DFT results

crystal, space group, method, result
calcium tellurite, P21, r²SCAN, density 4.17 g/cm³; energy above competing phases 16 meV/atom; cohesive energy 4.69 eV/atom
Li3CdTl2, P4/mmm, r²SCAN, density 7.65 g/cm³; energy above competing phases 11 meV/atom; cohesive energy 1.91 eV/atom; states at Fermi level 0.30 per eV per atom
NaNdO2, I41/amd, r²SCAN, density 5.37 g/cm³; energy above competing phases -97 meV/atom
Ag2Ga2TeSe3, C2, r²SCAN, density 5.69 g/cm³; energy above competing phases 9 meV/atom; cohesive energy 3.14 eV/atom